Computed values

Task: estimate the rev-vdW-DF2 result for the elementary step SiHI3* + * → SiI3* + H* on CoSi2(111) with Si termination (remark: not checked against measurements).
Answer: reaction energy at infinite separation of the adsorbed species -1.19 eV

Task: estimate the ωB97M-V/C-PCM//B3LYP-D4 result for the aqueous scission of the indium–oxygen bond in In(OH)2(H2O)-OIn(OH)2(H2O) (a molecular model for In2O3) by HF in the presence of H3O⁺ (microsolvated by 3 additional waters, etchant at 1 mol L⁻¹ with its components already associated, alternative to the lowest-energy path found, new group first adds to the metal) (remark: this method missed its lab check; the metal has fewer neighbors than in many solids, so may react far more easily than its film; the metal may hold too few waters; ωB97M-V's barriers on metals are below measured ones; forms with a further bridge, which can be much lower, were left out).
Answer: Gibbs free energy barrier at 25 °C (largest rise from the reactants or any preceding minimum) 82.5 kJ/mol

Q: What does rev-vdW-DF2 give for the elementary step CHNH2* + * → CNH2* + H* on NbSi2(10-12) with Si termination?
A: The C–H distance in the transition state, breaking bond is 1.55 angstrom, the magnitude of the TS imaginary frequency with the slab atoms held fixed is 1021 cm⁻¹, the net charge on the adsorbate at the saddle point (Bader partitioning) is -1.32 e and the zero-point vibrational energy correction to the forward reaction barrier is -0.14 eV.

Task: estimate the DFT (r2SCAN) result for an O atom (bonded to 2 Ga and 1 Zn; 2.93 Å from the defect) at interstitial H (charge -1; as H on metal; nearest metals Ga at 1.6 Å, Zn at 3.1 Å, Zn at 3.2 Å, Ga at 3.2 Å and Zn at 3.3 Å) in a-InGaZnO4 at a low density of 5.24 g/cm³ (remark: not checked against measurements; a learned potential made the glass; usually not the lowest form at this charge; without the cell's charged background, about 0.2 eV higher per unit of positive charge; with the core hole its sign may differ).
Answer: O 1s BE shift (initial state only) vs. mean O BE of the defect-free film -0.19 eV and initial-state contribution to the O 1s binding energy shift, referenced to the same atom with no defect present -0.24 eV

Q: What does r²SCAN+rVV10 give for an unsupported (100) nanosheet comprising 6 cationic layers of orthorhombic Pca21-Hf0.5Zr0.5O2 (polarization along the c axis, alternating Hf/Zr layers, coverage of 4 H2O per 26 Å² on each surface) (remark: not checked against measurements)?
A: The average metal–oxygen bond distance for O bonded to 3 cations at the negatively poled surface is 2.13 angstrom, the avg. O Bader charge (bound to 3 cations, negative polar face) is -1.33 e, the mean metal–OH distance for OH bonded to 1 metal atom at the negative polar face is 2.15 angstrom, the avg. Bader partial charge of OH (bound to 1 cation, negative polar surface) is -0.71 e, the mean distance from OH to its 2 neighboring cations at the surface with negative polarization charge is 2.14 angstrom and the mean Bader charge on OH bonded to 2 cations at the negative polar face is -0.67 e.

Task: estimate the r²SCAN ΔSCF result for the nearest metal to an H on metal at an O vacancy holding one H (charge -1; with two electrons trapped on metals) in amorphous 4:2:3 indium-gallium-zinc oxide (remark: not checked against measurements; a learned potential made the glass; most sites may ionize in a larger cell; most sites are probably less stable than at charge +1).
Answer: 1σ spread of the Zn 2p core-level binding-energy shift over 5 sites where that atom is Zn 0.20 eV

Task: estimate the B2GP-PLYP-D3(BJ)//ωB97X-D3(BJ) result for the ionizing electron–NiO(OH) collision in the gas phase that yields the NiO cation, a neutral OH fragment and 2 free electrons (remark: not checked against measurements).
Answer: thermochemical reaction threshold ΔE(0 K) 12.15 eV

Q: What does r²SCAN+rVV10 give for butanethiol adsorbed on OH-terminated α-cristobalite SiO2(101) (single silanols, 4.9 OH/nm²) (1.63 nm² supercell) (remark: not checked against measurements)?
A: The E_ads of the molecule (negative = bound) is -0.71 eV.